DFT results

Within r²SCAN, ZnIn2Se2Te2 (C2) is found to have a hole effective mass m$_h$* harmonically averaged over directions of 0.214 mₑ.
InAlO$_3$ (indium aluminum oxide) (R3) was studied in GLLB-SC (remark: doubtful), where its hole effective mass m$_h$* harmonically averaged over directions equals 2.715 mₑ.
TaNbO$_5$ (tantalum niobium oxide) (Pmm2) (+1% biaxial strain parallel to (001)) was studied in PBE, where its hole effective mass m$_h$* harmonically averaged over directions equals 1.995 mₑ, its total energy per atom referenced to zero strain equals 2.646 meV per atom and its mean in-plane stress σ$_∥$ (positive = tensile) equals 3.624 GPa.
Within PBEsol, Ti2Si3C5 (R3m) (-1.2% biaxial strain in the (0001) plane) (remark: doubtful) is found to have a hole effective mass m$_h$* harmonically averaged over directions of 0.761 mₑ.
TaSbO$_5$ (I4mm) (at 4 GPa) was studied in PBEsol (remark: doubtful), where its hole effective mass m$_h$* harmonically averaged over directions equals 1.440 mₑ.
ordered Sn$_{0.25}$Ge$_{0.5}$Si$_{0.25}$O$_2$ (C2) was studied in PBE+D3(BJ), where its hole effective mass m$_h$* harmonically averaged over directions equals 3.270 mₑ.
Within PBEsol, Hf$_3$SiO$_8$ (P2/m) (at 10 GPa) is found to have a hole effective mass m$_h$* harmonically averaged over directions of 1.970 mₑ.
WMoSe4 (P-6m2) (-1% biaxial strain in the (0001) plane) was studied in GLLB-SC, where its hole effective mass m$_h$* harmonically averaged over directions equals 1.007 mₑ.
Within PBE, YSc2InN4 (I-4m2) (+1% biaxial strain in the (001) plane) (remark: doubtful) is found to have a hole effective mass m$_h$* harmonically averaged over directions of 0.335 mₑ.
WMoSeTe2S (P3m1) (+0.5% biaxial strain in the (0001) plane) was studied in rev-vdW-DF2, where its hole effective mass m$_h$* harmonically averaged over directions equals 1.029 mₑ, its total energy per atom referenced to zero strain equals 0.595 meV per atom and its mean in-plane stress σ$_∥$ (positive = tensile) equals 0.955 GPa.
FePb$_2$TaO$_6$ (iron lead tantalum oxide) (Fm$\bar{3}$m) was studied in PBE (remark: doubtful), where its hole effective mass m$_h$* harmonically averaged over directions equals 0.695 mₑ.
SnWO5 (Pm) (+2.25% biaxial strain in the (010) plane, other dimensions held) was studied in r²SCAN (remark: doubtful), where its hole effective mass m$_h$* harmonically averaged over directions equals 1.995 mₑ and its total energy per atom referenced to zero strain equals 12.93 meV per atom.